Compound	Symmetry	Case	Functional	Remark	Classical (Franck-Condon) emission energy for radiative electron capture at charge -1 [eV]	Franck-Condon photoionization energy for electron release from charge -2 [eV]
HfZrO4	Pc	interstitial O, net spin 1 μB at charge -1 and 0 μB at charge -2	DD-r2SCAN	one charge is never the lowest (negative U); such values missed their lab check	2.32	5.73